Task: estimate the transition-state theory on optB88-vdW//r2SCAN+rVV10 result for the reaction SiMe3(NMe2) → SiMe3* + NMe2* (SiMe3(NMe2) = (dimethylamino)trimethylsilane) on bare amorphous Al2O3 (1.11 nm² cell, gas at 10 Pa) (remark: r2SCAN+rVV10 missed its lab check on sticking probabilities; one patch of a glass that a learned potential made; the product can fall back, so it assumes a further step that takes 1 s).
Answer: log₁₀ of the net reaction rate per surface site (s⁻¹) at 150 °C, side reactions ignored 4.1, log₁₀ of the net reaction rate per surface site (s⁻¹) at 250 °C, side reactions ignored 3.7, log₁₀ of the net reaction rate per surface site (s⁻¹) at 350 °C, side reactions ignored 3.0 and log₁₀ of the net reaction rate per surface site (s⁻¹) at 450 °C, side reactions ignored 0.9

Q: What does transition-state theory on rev-vdW-DF2//r2SCAN+rVV10 give for the reaction O-H* + Ru(tmm)(CO)3 → O-Ru(CO)3(tmm·H)* (Ru(tmm)(CO)3 = tricarbonyl(trimethylenemethane)ruthenium) at a full inhibitor layer of 1,3-dimethylimidazol-2-ylidene (bound by IMe + H* → C5H9N2*; 0.7 per nm²) on methylated amorphous SiO$_{2}$ with 2.8 × 10¹⁴ Si-CH$_{3}$/cm² and 1.4 × 10¹⁴ OH/cm² (SiOCH model) (10 Pa gas pressure, 1.45 nm² cell) (remark: not checked against measurements; from a constrained structure, not a true saddle; one patch of a glass that a learned potential made; the product can fall back, so it assumes a further step that takes 1 s; the slab may have a lower form; the true top may be higher; with estimated vibrations)?
A: The log₁₀ of the net reaction rate per surface site (s⁻¹) at 150 °C, side reactions ignored is -11.5, the log₁₀ of the net reaction rate per surface site (s⁻¹) at 250 °C, side reactions ignored is -12.0 and the log₁₀ of the net reaction rate per surface site (s⁻¹) at 350 °C, side reactions ignored is -12.3.

Task: estimate the transition-state theory on optB88-vdW//r2SCAN+rVV10 result for the reaction O-H* + MoOF4 → O-MoOF3* + HF on a-WO$_{3}$ with 4.1 OH/nm² (W native oxide model) (10 Pa gas pressure, 1.46 nm² cell) (remark: r2SCAN+rVV10 missed its lab check on sticking probabilities; an unconfirmed saddle; an upper limit; one patch of a glass that a learned potential made; with estimated vibrations).
Answer: log₁₀ of the net reaction rate per surface site (s⁻¹) at 150 °C, side reactions ignored 4.2, log₁₀ of the net reaction rate per surface site (s⁻¹) at 250 °C, side reactions ignored 4.0, log₁₀ of the net reaction rate per surface site (s⁻¹) at 350 °C, side reactions ignored 3.8 and log₁₀ of the net reaction rate per surface site (s⁻¹) at 450 °C, side reactions ignored 3.6

Q: What does transition-state theory on HSE06-D3(BJ)//r2SCAN+rVV10 give for the reaction O-H* + BuCHCH2 → O-(BuCHCH2·H)* (BuCHCH2 = 1-hexene) on OH-terminated amorphous HfO$_{2}$ (6.7 OH nm⁻²) (10 Pa gas pressure, 1.19 nm² cell) (remark: r2SCAN+rVV10 missed its lab check on sticking probabilities; includes a surface proton's move; one patch of a glass that a learned potential made; the product can fall back, so it assumes a further step that takes 1 s)?
A: The log₁₀ of the net reaction rate per surface site (s⁻¹) at 150 °C, side reactions ignored is -13.5, the log₁₀ of the net reaction rate per surface site (s⁻¹) at 250 °C, side reactions ignored is -11.4, the log₁₀ of the net reaction rate per surface site (s⁻¹) at 350 °C, side reactions ignored is -10.3 and the log₁₀ of the net reaction rate per surface site (s⁻¹) at 450 °C, side reactions ignored is -10.7.

Task: estimate the transition-state theory on r2SCAN+rVV10 result for the reaction Hf(NMe2)4 → HfC8H24N4* (in which the surface's N-Si bond parts; Hf(NMe2)4 = tetrakis(dimethylamido)hafnium) on a-Si$_{3}$N$_{4}$ slab terminated by NH$_{2}$ (4.3 nm⁻²) and NH (4.3 nm⁻²) (10 Pa gas pressure, 1.16 nm² cell) (remark: this method missed its lab check on sticking probabilities; its edge-sharing tetrahedra may be unusually reactive; one patch of a glass that a learned potential made; other bonds change too; the adsorbed molecule has a nearly broken bond; the slab has a lower form; with estimated vibrations).
Answer: log₁₀ of the net reaction rate per surface site (s⁻¹) at 150 °C, side reactions ignored -8.4, log₁₀ of the net reaction rate per surface site (s⁻¹) at 250 °C, side reactions ignored -8.1, log₁₀ of the net reaction rate per surface site (s⁻¹) at 350 °C, side reactions ignored -7.8 and log₁₀ of the net reaction rate per surface site (s⁻¹) at 450 °C, side reactions ignored -7.7

Task: estimate the transition-state theory on rev-vdW-DF2//r2SCAN+rVV10 result for the reaction [C2H5O]* + Mo(NtBu)2(NMe2)2 → NMe2* + [C2H5O]Mo(NtBu)2(NMe2) (Mo(NtBu)2(NMe2)2 = bis(tert-butylimido)bis(dimethylamido)molybdenum) at a full inhibitor layer of ethanol (bound by EtOH → C2H5O* + ½ H2; 5.9 per nm²) on bare molybdenum(110) (10 Pa gas pressure, 1.54 nm² cell) (remark: not checked against measurements; from a constrained structure, not a true saddle; the separated products may be too high; with estimated vibrations).
Answer: log₁₀ of the net reaction rate per surface site (s⁻¹) at 150 °C, side reactions ignored -21.5, log₁₀ of the net reaction rate per surface site (s⁻¹) at 250 °C, side reactions ignored -18.7 and log₁₀ of the net reaction rate per surface site (s⁻¹) at 350 °C, side reactions ignored -16.7

Task: estimate the transition-state theory on optB88-vdW//r2SCAN+rVV10 result for the reaction [C6H6N]* + Ru(EtCp)2 → EtCp* + [C6H6N]Ru(EtCp) (Ru(EtCp)2 = bis(ethylcyclopentadienyl)ruthenium) at a full inhibitor layer of aniline (bound by aniline → C6H6N* + ½ H2; 5.4 per nm²) on bare copper(111) (10 Pa gas pressure, 1.48 nm² cell) (remark: not checked against measurements; a surface atom is drawn up, over an unknown barrier; from a constrained structure, not a true saddle; the final products' energy is unknown; with estimated vibrations).
Answer: log₁₀ of the net reaction rate per surface site (s⁻¹) at 150 °C, side reactions ignored -25.9, log₁₀ of the net reaction rate per surface site (s⁻¹) at 250 °C, side reactions ignored -21.1 and log₁₀ of the net reaction rate per surface site (s⁻¹) at 350 °C, side reactions ignored -17.7

Q: What does transition-state theory on r2SCAN+rVV10 give for the reaction O-H* + Ru(tmm)(CO)3 → O-Ru(CO)3(tmm·H)* (Ru(tmm)(CO)3 = tricarbonyl(trimethylenemethane)ruthenium) at a full inhibitor layer of trimethoxy(propyl)silane (bound by Si(nPr)(OMe)3 + H* → SiC5H13O2* + CH4O; 2.3 per nm²), less one molecule per cell, on hydroxylated (-111) surface of monoclinic ZrO$_{2}$, with 4.5 bridging OH groups per nm² (10 Pa gas pressure, 1.33 nm² cell) (remark: not checked against measurements; from a constrained structure, not a true saddle; the product can fall back, so it assumes a further step that takes 1 s; the true top may be higher; with estimated vibrations)?
A: The log₁₀ of the net reaction rate per surface site (s⁻¹) at 150 °C, side reactions ignored is -10.1, the log₁₀ of the net reaction rate per surface site (s⁻¹) at 250 °C, side reactions ignored is -10.5 and the log₁₀ of the net reaction rate per surface site (s⁻¹) at 350 °C, side reactions ignored is -11.0.

Q: What does transition-state theory on rev-vdW-DF2//r2SCAN+rVV10 give for the reaction [C6H13S]* + HfCl4 → Cl* + [C6H13S]HfCl3 at a full inhibitor layer of hexanethiol (bound by HexSH → C6H13S* + ½ H2; 6.1 per nm²) on bare tungsten(110) (10 Pa gas pressure, 1.48 nm² cell) (remark: not checked against measurements; a higher saddle may lie on the way; an unconfirmed saddle; with estimated vibrations)?
A: The log₁₀ of the net reaction rate per surface site (s⁻¹) at 150 °C, side reactions ignored is -29.2, the log₁₀ of the net reaction rate per surface site (s⁻¹) at 250 °C, side reactions ignored is -23.8 and the log₁₀ of the net reaction rate per surface site (s⁻¹) at 350 °C, side reactions ignored is -20.1.

Q: What does transition-state theory on HSE06-D3(BJ)//r2SCAN+rVV10 give for the reaction O-H* + Ru(C6H6)(chd) → O-Ru(C6H6)(chd·H)* (Ru(C6H6)(chd) = (benzene)(1,3-cyclohexadiene)ruthenium) on a-MoO$_{3}$ with 4.1 OH/nm² (Mo native oxide model) (10 Pa gas pressure, 1.46 nm² cell) (remark: r2SCAN+rVV10 missed its lab check on sticking probabilities; a lower path may exist; from a constrained structure, not a true saddle; its electronic state is in doubt; one patch of a glass that a learned potential made; the product can fall back, so it assumes a further step that takes 1 s; with estimated vibrations)?
A: The log₁₀ of the net reaction rate per surface site (s⁻¹) at 150 °C, side reactions ignored is -4.5, the log₁₀ of the net reaction rate per surface site (s⁻¹) at 250 °C, side reactions ignored is -1.5, the log₁₀ of the net reaction rate per surface site (s⁻¹) at 350 °C, side reactions ignored is -2.2 and the log₁₀ of the net reaction rate per surface site (s⁻¹) at 450 °C, side reactions ignored is -3.9.

Task: estimate the transition-state theory on r2SCAN+rVV10 result for the reaction Ru(chd)(CO)3 → C9H7O3Ru* + H* (by C-H scission, on the surface's metal atoms; Ru(chd)(CO)3 = tricarbonyl(1,3-cyclohexadiene)ruthenium) at a full inhibitor layer of butanethiol (bound by BuSH → C4H9S* + ½ H2; 5.6 per nm²) on pristine (100) surface of TiN (10 Pa gas pressure, 1.78 nm² cell) (remark: not checked against measurements; from a constrained structure, not a true saddle; its electronic state is in doubt; the final products' energy is unknown; the inhibitors move aside, over an unknown barrier; the reference layer relaxed to a lower form; with estimated vibrations).
Answer: log₁₀ of the net reaction rate per surface site (s⁻¹) at 150 °C, side reactions ignored -61.3, log₁₀ of the net reaction rate per surface site (s⁻¹) at 250 °C, side reactions ignored -50.0 and log₁₀ of the net reaction rate per surface site (s⁻¹) at 350 °C, side reactions ignored -42.2

Task: estimate the transition-state theory on optB88-vdW//r2SCAN+rVV10 result for the reaction Hf(NMe2)4 → C8H23HfN4* + H* (by C-H scission; Hf(NMe2)4 = tetrakis(dimethylamido)hafnium) at a full inhibitor layer of methanesulfonic acid (bound by MeSO3H → CH3SO3* + ½ H2; 5.7 per nm²), less one molecule per cell, on bare ruthenium(0001) (10 Pa gas pressure, 1.57 nm² cell) (remark: not checked against measurements; a product has no bond to the surface, and might desorb; assumes that the H is carried off; the inhibitors move aside, over an unknown barrier; with estimated vibrations).
Answer: log₁₀ of the net reaction rate per surface site (s⁻¹) at 150 °C, side reactions ignored 3.2, log₁₀ of the net reaction rate per surface site (s⁻¹) at 250 °C, side reactions ignored 1.7 and log₁₀ of the net reaction rate per surface site (s⁻¹) at 350 °C, side reactions ignored 0.4

Task: estimate the transition-state theory on optB88-vdW//r2SCAN+rVV10 result for the reaction [C4H9S]* + MoCl5 → Cl* + [C4H9S]MoCl4 at a full inhibitor layer of butanethiol (bound by BuSH + OH* → C4H9S* + H2O; 5.6 per nm²), less one molecule per cell, on Cu$_{2}$O(100) with 5.6×10¹⁴ cm⁻² bridging OH (copper native oxide model) (10 Pa gas pressure, 1.43 nm² cell) (remark: not checked against measurements; from a constrained structure, not a true saddle; the products lie above the transition state; with estimated vibrations).
Answer: log₁₀ of the net reaction rate per surface site (s⁻¹) at 250 °C, side reactions ignored -3.1, log₁₀ of the net reaction rate per surface site (s⁻¹) at 400 °C, side reactions ignored -2.6 and log₁₀ of the net reaction rate per surface site (s⁻¹) at 550 °C, side reactions ignored -2.3

Task: estimate the transition-state theory on HSE06-D3(BJ)//r2SCAN+rVV10 result for the reaction OH* + BuSH → SBu* + H2O (BuSH = butanethiol) on GaN(0001) with θ(OH) = 0.75 and θ(H$_{2}$O) = 0.25 per top-layer Ga atom (10 Pa gas pressure, 1.05 nm² cell) (remark: r2SCAN+rVV10 missed its lab check on sticking probabilities; a lower path may exist; other bonds change too; the polar slab has an unscreened field; the slab has a lower form).
Answer: log₁₀ of the net reaction rate per surface site (s⁻¹) at 150 °C, side reactions ignored -8.1, log₁₀ of the net reaction rate per surface site (s⁻¹) at 250 °C, side reactions ignored -7.0, log₁₀ of the net reaction rate per surface site (s⁻¹) at 350 °C, side reactions ignored -6.3 and log₁₀ of the net reaction rate per surface site (s⁻¹) at 450 °C, side reactions ignored -5.8